Simulation summary

crystal; symmetry; case; method; remark; result
hexagonal niobium disilicide (NbSi2); P6222; -; PBEsol on rescaled r²SCAN geometries; not checked against measurements; bulk Sharvin conductance per unit area in the [2-1-10] direction at 300 K 0.360 ×10¹⁵ S/m²
interstitial O2 molecule in InGaZnO4 (amorphous, low density, 4.75 g/cm³); -; site: beside a void, form at q = 0: triplet O2, metal bonds: none on either O; r2SCAN meta-GGA; "a learned potential made the glass; not checked against measurements, and a related check on crystals missed; one site in one model; in a larger cell the conduction band may take its electrons; includes a lasting rearrangement of the glass"; effective correlation energy U 0.41 eV
cubic Ta3Ni2Si (tantalum nickel silicide); Fd-3m; r2SCAN-optimized geometry; HSE06 hybrid DFT; -; ρλ at constant λ 43.2 ×10⁻¹⁶ Ω m²
B4 zinc oxide; -; Fe-on-Zn substitution, charge +1, spin 5/2, about C3v symmetry, nucleus: Fe with 4 O at 1.89 to 1.90 Å, part of the defect and with the most spin; HSE06 hybrid DFT; "transition-metal guests' couplings missed their lab check; the orbital term is left out, and may be large"; "isotropic ⁵⁷Fe hyperfine coupling constant A_iso -19.0 MHz; iron-57 axial hyperfine constant (A∥ − A_iso)/2 0.02 MHz"
amorphous In-Zn-O with In:Zn = 1:3; -; "Zn atom (neighbours O at 1.96, 1.98, 2.02 and 2.03 Å; nearest metal Zn at 2.67 Å; 3.21 Å from the defect) at interstitial H (charge +1; as a hydroxyl; nearest metals Zn at 2.5 Å, Zn at 2.5 Å, Zn at 2.6 Å, Zn at 2.6 Å and Zn at 2.6 Å)"; LAK ΔSCF on r²SCAN geometries; "not checked against measurements; a learned potential made the glass; includes a lasting rearrangement of the glass; without the cell's charged background, about 0.2 eV higher per unit of positive charge"; EB(Zn 2p) − ⟨EB(Zn 2p, defect-free film)⟩ -0.12 eV
cubic silver (Ag); Fm-3m; hop of a single Pd impurity into an adjacent Ag vacancy, migration path of 2.9 Å, initial-to-final site vector (0, 0.5, 0.5) in crystal coordinates; r2SCAN meta-GGA; not checked against measurements; energy barrier Eb 0.88 eV
Zr-substitutional Ta in freestanding ML 1T-ZrSe2; -; -; HSE06 hybrid DFT; "a lower bound, as the guest's own compounds aren't counted; not checked against measurements"; "E_f (q = 0, Zr-rich, μ_Ta = μ(bcc Ta)) 2.37 eV; E_f (q = 0, Se-rich, μ_Ta = μ(bcc Ta)) -2.34 eV"
the aqueous equilibrium [ZrF3(OH)(H2O)4] + HF ⇌ [ZrF4(H2O)4] + H2O; -; -; ωB97M-V/SMD//B3LYP-D4 with no outer waters; not checked against measurements, and ωB97M-V/SMD's mean absolute error on binding constants is 8.1 log units; "common logarithm of the reaction equilibrium constant at 25 °C 10.4; ΔG° of reaction at 25 °C -59.2 kJ/mol"
amorphous SiO2 with 4.1 OH per nm²; -; "reaction O-[C3H9Si]* + Ir(acac)3 → O-Ir(acac)2* + [C3H9Si]acac (Ir(acac)3 = tris(acetylacetonato)iridium) at a full inhibitor layer of (dimethylamino)trimethylsilane (bound by SiMe3(NMe2) + H* → SiC3H9* + C2H7N; 2.8 per nm²), less one molecule per cell,, 1.45 nm² cell"; optB88-vdW//r²SCAN+rVV10; "not checked against measurements; a higher saddle may lie on the way; one patch of a glass that a learned potential made; the slab has a lower form"; "TS energy relative to separated reactants 1.97 eV; surface reaction barrier starting from the adsorbed state 3.11 eV"
amorphous phase of Si2N2O; -; reaction Si-N + H2 → Si-H + H-N of one molecule with one Si-N bond, at one 1.88 Å bond selected for low transition-state and product energies, attacked Si coordinated by 4 N, leaving N by 3 Si, Si–N–Si angles of 89° and 156° to the breaking bond; r²SCAN+rVV10; "barely checked against measurements; a learned potential made the glass; probably about 0.2 eV too low, to judge by coupled cluster on molecules"; "transition state energy ETS (referenced to the free gas and pristine glass) 1.08 eV; E_act with respect to the molecule's most favorable state next to the bond 0.55 eV"
an isolated pair of neutral Ni and Xe atoms; -; lowest electronic state found, relative to the separate atoms; scalar-relativistic ωB97M-V; not checked against measurements; "E_int at R = 2.2 Å 0.869 eV; E_int at R = 2.4 Å 0.337 eV; E_int at R = 2.6 Å 0.136 eV; E_int at R = 2.8 Å 0.062 eV"
a-In–Ga–Zn–O with cation ratio In:Ga:Zn = 2:1:3; -; "Zn atom (neighbours O at 1.86, 1.86 and 1.98 Å; nearest metal Zn at 3.01 Å; 2.18 Å from the defect) at an O vacancy (charge +1; the missing O was bonded to 2 In, 1 Ga and 1 Zn; nearest metals In at 1.9 Å, Zn at 2.2 Å, Ga at 2.3 Å, In at 2.8 Å and Zn at 3.7 Å)"; r2SCAN meta-GGA; "not checked against measurements; a learned potential made the glass; the isotropic part lacks core polarization; this form is never the stable one in HSE06"; "isotropic ⁶⁷Zn hyperfine coupling constant 3.1 MHz; ⁶⁷Zn hyperfine coupling Axx (smallest-magnitude principal value) 0.7 MHz; zinc-67 principal hyperfine parameter A of intermediate magnitude -2.3 MHz; principal value of A(⁶⁷Zn) with the largest magnitude 10.9 MHz"
gaseous SiCl3(acac); -; name: (acetylacetonato)trichlorosilane; ωB97X-D3(BJ); -; "shortest distance from the central silicon atom to a ligand chlorine atom 2.057 Å; longest Si(center)–Cl(ligand) distance 2.111 Å; shortest distance from the central silicon atom to a ligand oxygen atom 1.717 Å; longest Si(center)–O(ligand) distance 1.885 Å; smallest chlorine–silicon–chlorine angle 95 deg; maximum Cl–Si–Cl valence angle 122 deg"
a-In–Ga–Zn–O with cation ratio In:Ga:Zn = 3:1:2; -; "O atom (bonded to 1 In, 1 Ga and 2 Zn; 3.74 Å from the defect) at interstitial H (charge +1; as a hydroxyl; nearest metals Ga at 2.7 Å, In at 2.8 Å, In at 2.8 Å, In at 2.8 Å and Zn at 2.9 Å)"; r2SCAN meta-GGA; "such values missed their lab check; a learned potential made the glass; includes a lasting rearrangement of the glass"; "¹⁷O NMR quadrupolar coupling parameter C_Q 3.18 MHz; EFG asymmetry parameter η 0.53"
alpha-aluminum oxide; R-3c; Mg-on-Al substitution next to a vacancy on the O sublattice, charge +1, atom: Al with 5 O at 1.78 to 1.94 Å, 2.2 Å from the defect; r2SCAN meta-GGA; -; "net Bader charge on Al in the ground state 2.47 e; Bader charge difference Δq of Al (defective minus pristine crystal) -0.04 e"
bare W(110) slab; -; "C atom (in C5MoO5; bonded to O and Mo, and to 3 W of the surface; one of 2 alike) of reacted Mo(CO)6 (split into C5MoO5 (on W) and CO (on W)), θ = 0.88 nm⁻²"; r²SCAN+rVV10; other products may be lower; "C–O bond length 1.32 Å; C–Mo bond length 2.19 Å; closest C–W contact distance to the surface 2.19 Å; longest C–W(surf) bond length 2.25 Å; height above the topmost non-hydrogen atom of the adsorbate-free surface 1.5 Å"
3C-silicon carbide; F-43m; B-on-C substitution next to a H interstitial, ground-state structure at each charge state q; HSE06 hybrid DFT; not checked against measurements; "formation energy change ΔE_form at the VBM for defect charge +1 and a -1.5% hydrostatic change in cell volume 133 meV; formation energy change ΔE_form at the VBM for defect charge +1 and a +1.5% hydrostatic change in cell volume -131 meV"
dissociative attachment of a free electron to TiFCl2 (gas phase, products TiFCl⁻ and Cl); -; -; B2GP-PLYP-D3(BJ)//ωB97X-D3(BJ); "not checked against measurements; a ground state's spin is unsure; spin-contaminated"; 0 K thermochemical limit for the reaction 3.58 eV
orthorhombic titanium disilicide (TiSi2); Fddd; diffusion of interstitial S, in its equilibrium configuration S kicks out a host Si and occupies its site, at the rate-limiting transition state for 3D diffusion, S coordinated by 4 Si and 5 Ti, host Si displaced off-lattice; r2SCAN meta-GGA; rough, from a coarse k-mesh; relaxation volume 17.0 Å^3
gaseous RhI(CO)3; -; name: tricarbonyliodorhodium; ωB97M-V//ωB97X-D3(BJ); -; "energy change of the cation on relaxation from the neutral geometry -0.14 eV; energy of the optimised anion relative to the vertically formed anion -0.44 eV"
second intermediate in the aqueous cleavage of the Ge-Ge bond of Ge(OH)3-GeH3 (a cluster model of germanium) by water; -; "3 further explicit waters, in pure water, associative path; at this point: with the bond broken and a new group on the center"; ωB97M-V/SMD//B3LYP-D4; -; "charge of the central Ge in Knizia's intrinsic atomic orbital scheme 1.78 e; IAO-derived partial atomic charge on the Ge being displaced -0.35 e"
single substitutional Mo impurity in the surface plane of Pd(111); -; -; BEEF-vdW on rescaled rev-vdW-DF2 geometries; the same calculation in rev-vdW-DF2 missed its lab check on pure metals; "reaction energy ΔE for host + Mo(s) → Mo-substituted host + Pd(s) -0.18 eV; energy change on moving the impurity to this site from an equivalent site 4.5 Å below the surface 0.83 eV"
SiO2 on the polar faces of GaN; -; "Si atom (bonded to 3 O at 1.61 to 1.65 Å and 1 N at 1.74 Å; 2.2 Å from the defect's centre; 1.1 Å into the amorphous SiO2 from the interface at the N face (000-1) of GaN) at interstitial H (charge +1; 2.4 Å into the amorphous SiO2 from the interface at the N face (000-1) of GaN) in a stack"; PBEsol ΔSCF on HSE06 geometries; "atoms' shifts narrowly missed their lab check; one small model of the interface; the frozen core made Si's shifts 12% too large in test molecules"; "Si 2p CLS vs. mean BE inside defect-free a-SiO2 0.57 eV; initial-state component of the Si 2p binding-energy shift, referenced to the average peak position inside the pristine a-SiO2 1.17 eV; final-state contribution to the Si 2p core-level shift relative to the mean line inside defect-free amorphous SiO2 -0.60 eV"
SiH3CH3 adsorbed on the Cu(111) surface; -; -; r²SCAN+rVV10//rev-vdW-DF2; the same calculation in rev-vdW-DF2 missed its lab check on binding energies; "ΔG of adsorption at 200 °C and a pressure of 10 Pa, harmonic adsorbate model 0.36 eV; ΔG of adsorption at 300 °C and a pressure of 10 Pa, harmonic adsorbate model 0.59 eV; ΔG of adsorption at 400 °C and a pressure of 10 Pa, harmonic adsorbate model 0.82 eV"
reaction NiCp2* → Ni(cyclo[CCHCHCHCH])(Cp)* + H* on Ni/Si-terminated NiSi(111) precovered with 1.9 (Cp) per nm²; -; cell cross-section 1.54 nm^2; harmonic transition-state theory on r²SCAN+rVV10//rev-vdW-DF2; "the same calculation in rev-vdW-DF2 missed its lab check on clean surfaces' barriers; may be too fast, as any rise to the separated fragments isn't counted"; "log10(k1/s⁻¹), forward step, T = 200 °C 6.3; log10(k1/s⁻¹), forward step, T = 300 °C 7.7; log10(k1/s⁻¹), forward step, T = 400 °C 8.6"
the gas-phase abstraction Ta(CH3)3Cl2 + SiH3 → Ta(CH3)3Cl + SiH3Cl; -; -; CCSD(T)//ωB97X-D3(BJ); "the same calculation in ωB97M-V missed its lab check on transition metals' reaction enthalpies; strong spin-orbit coupling is left out"; 298 K reaction enthalpy -24.4 kJ/mol
scission of HN(CH3)2* into N(CH3)2* and H* on Si-terminated MnP-type RhSi(011) (cell axes ordered b < a < c); -; -; harmonic transition-state theory on r²SCAN+rVV10//rev-vdW-DF2; the same calculation in rev-vdW-DF2 missed its lab check on barriers; "log10(k1/s⁻¹), forward step, T = 200 °C 5.2; log10(k1/s⁻¹), forward step, T = 300 °C 6.6; log10(k1/s⁻¹), forward step, T = 400 °C 7.6; log10(k_rev/s⁻¹) at 300 °C, per site at unit coverages 6.7; log10 of the reactive uptake coefficient per gas-surface collision at T = 300 °C 0.0"
reaction Ru(Cp)* + O* → Ru(cyclo[CCHCHCHCH])* + OH* on Ru(0001); -; -; optB88-vdW//rev-vdW-DF2; the same calculation in rev-vdW-DF2 missed its lab check; activation energy relative to the separately adsorbed reactants 1.93 eV
amorphous Si3N4 with 4.3 NH2 and 4.3 NH per nm²; -; "reaction [C5H7O2]* + HfCl4 → Cl* + [C5H7O2]HfCl3 at a full inhibitor layer of acetylacetone (enol) (bound by Hacac + NH2* → C5H7O2* + NH3; 3.4 per nm²), 1.16 nm² cell, gas at 10 Pa"; transition-state theory on ωB97M-V//r²SCAN+rVV10; "not checked against measurements; its edge-sharing tetrahedra may be unusually reactive; one patch of a glass that a learned potential made; the slab has a lower form; with estimated vibrations"; log10[k(250 °C)/s⁻¹] for the adsorbed precursor state reacting -16.5
Cl⁺ fragment ion production via e⁻ + RhClBr2 → RhBr2 + Cl⁺ + 2e⁻ in the gas phase; -; -; r²SCAN-D4//ωB97X-D3(BJ); "not checked against measurements; a ground state's spin is unsure"; 0 K thermochemical limit for the reaction 15.45 eV
gas-phase dissociative ionization e⁻ + W(NtBu) → W⁺ + NtBu + 2 e⁻; -; -; ωB97M-V//ωB97X-D3(BJ); not checked against measurements; 0 K thermochemical limit for the reaction 12.94 eV
Al(N(CH3)2)2(acac) adsorbed on Al/Rh-terminated RhAl(110); -; acac: acetylacetonate; detailed balance with unit sticking on r²SCAN+rVV10//rev-vdW-DF2; the same calculation in rev-vdW-DF2 missed its lab check on binding energies; "log10 of the rate constant for desorption in s⁻¹ at 200 °C -5.9; log10 of the rate constant for desorption in s⁻¹ at 300 °C -0.9; log10 of the rate constant for desorption in s⁻¹ at 400 °C 2.5"